DFT results

Q: What does RPBE give for a neutral S-on-Se antisite (site 2 of 2) in a sheet of Mo3S4Se2 (27-atom cell, from the pure elements) (remark: doubtful: it includes the strain energy of another functional's geometry)?
A: The formation energy is -0.35 eV.